Within DFT (LDA), FeVP2S6 (C2) (biaxially strained by +2% in the (001) plane) is found to have a largest spin moment on one atom of 2.919 μB.